Task: estimate the DD-PBE0 on HSE06 geometries result for Co on C's site in C [Fd-3m] (charge -2, spin 3/2, about Td symmetry, nucleus: Co with 4 C at 1.78 Å, part of the defect and with the most spin) (remark: transition-metal guests' couplings missed their lab check; the orbital term is left out, and may be large).
Answer: one-third of the trace of the ⁵⁹Co hyperfine tensor -51.8 MHz and axial hyperfine interaction constant b for Co-59 (A∥ = a + 2b) 0.00 MHz